Computed values

Calculations on a sheet of TaMoS2Te2 (space group Cm) (2 layers) with PBE+D3(BJ) (remark: doubtful) yield an electron work function of 5.0 eV.